Computed values

WMoRuO9 [P4mm, no. 99], (110) in-plane biaxial strain of -1% by DFT-PBE (remark: doubtful) -> DOS within ~0.4 eV of E_F 0.295 states/eV per atom
HfZr2TaSe8 [P2/m, no. 10] by DFT (LDA) -> DOS within ~0.4 eV of E_F 0.292 states/eV per atom
TiCd2 [P63/mmc, no. 194] by optB88-vdW -> DOS within ~0.4 eV of E_F 0.727 states/eV per atom, DOS spin polarization near E_F -5.89 %, highest spin magnetic moment among all atomic sites 1.431 Bohr magnetons
Hf3Nb5N8 [Fmm2] by WC (remark: doubtful: the average over energy may be far from the value at the Fermi level itself, and can even change the other way) -> DOS within ~0.4 eV of E_F 0.333 states/eV per atom
Sr3CuFe2O6 [P4/mmm, no. 123], (001) in-plane biaxial strain of -0.8% by DFT-PBEsol -> DOS within ~0.4 eV of E_F 0.428 states/eV per atom, DOS spin polarization near E_F -57.28 %, highest spin magnetic moment among all atomic sites 2.415 Bohr magnetons, E_strained − E_unstrained 1.620 meV per atom, avg. in-plane stress (+ = tension) -2.468 GPa
TiTa4NbC6 [P3m1, no. 156], ε_[0001] = +1.6%, uniaxial by DFT-PBEsol -> DOS within ~0.4 eV of E_F 0.317 states/eV per atom, E_strained − E_unstrained 4.011 meV per atom, applied uniaxial stress (σ > 0 for tension) 7.300 GPa
InAu3O2 [Pmma, no. 51], ε_[001] = +2.25%, uniaxial by DFT-PBEsol -> DOS within ~0.4 eV of E_F 0.204 states/eV per atom, E_strained − E_unstrained 0.337 meV per atom, applied uniaxial stress (σ > 0 for tension) 0.326 GPa
Fe6TeSe5 [R3, no. 146], external pressure of 8 GPa by DFT-PBE (remark: doubtful) -> DOS within ~0.4 eV of E_F 0.791 states/eV per atom